DFT results

compound	symmetry	system	theory	result
NiRu	P4/mmm	-	DFT-HSE06	density of states within about 0.2 eV of the Fermi level 0.730 states/eV per atom; mean Fermi velocity 6.023 10⁵ m/s
V₆Sn₂O	P3̄m1, #164	lattice parameters set to Ti₆Sn₂O values	DFT-r2SCAN	density of states within about 0.2 eV of the Fermi level 0.748 states/eV per atom
Nb₅Pt	C2/m, #12	-	MS-PBEl	density of states within about 0.2 eV of the Fermi level 0.777 states/eV per atom
Ru₂W₃CN₄	P3m1, #156	lattice parameters set to Ti₂W₃CN₄ values	DFT-HSE06	density of states within about 0.2 eV of the Fermi level 0.257 states/eV per atom
L1₂-ordered Pd₃Ag	-	-0.75% equibiaxial strain in (001)	DFT (LDA)	density of states within about 0.2 eV of the Fermi level 1.060 states/eV per atom
β1-Cu₃Al	Fm3̄m, #225	-	AM05	density of states within about 0.2 eV of the Fermi level 0.265 states/eV per atom; mean Fermi velocity 11.87 10⁵ m/s
lanthanum cobalt oxide (LaCoO₃)	Imma, #74	-	BEEF-vdW	density of states within about 0.2 eV of the Fermi level 0.298 states/eV per atom
Na₂MgSbH	P4/mmm, #123	-	SCAN	density of states within about 0.2 eV of the Fermi level 0.124 states/eV per atom
ZnRuGa	Cmcm, #63	-	r2SCAN-L	density of states within about 0.2 eV of the Fermi level 0.450 states/eV per atom
PbGe2Si2	R3m	on the lattice of SnGe2Si2	DFT (LDA)	density of states within about 0.2 eV of the Fermi level 0.081 states/eV per atom
ScAuCo4	F-43m	-	r2SCAN+rVV10	density of states within about 0.2 eV of the Fermi level 0.919 states/eV per atom; spin polarisation near the Fermi level -67.15 %; largest spin moment on one atom 1.844 μB
ScAgCuGa	F4̄3m, #216	-	vdW-DF-cx	density of states within about 0.2 eV of the Fermi level 0.358 states/eV per atom; mean Fermi velocity 6.111 10⁵ m/s
Cd2Sn2SSe2Te	Pmm2	-	r2SCAN+SOC	density of states within about 0.2 eV of the Fermi level 0.183 states/eV per atom
tin arsenide (SnAs)	P6₃/mmc, #194	lattice parameters set to AlAs values	M06-SX	density of states within about 0.2 eV of the Fermi level 0.201 states/eV per atom; mean Fermi velocity 13.42 10⁵ m/s
LuRuZn₂	I4/mmm, #139	-	revTPSS	density of states within about 0.2 eV of the Fermi level 0.378 states/eV per atom; mean Fermi velocity 6.062 10⁵ m/s
β1-trinickel silicide	-	shear strain of +2.25% between the [110] and [001] directions	WC	density of states within about 0.2 eV of the Fermi level 0.552 states/eV per atom; mean Fermi velocity 1.513 10⁵ m/s; energy relative to the unstrained cell 2.659 meV/atom; shear stress 3.416 GPa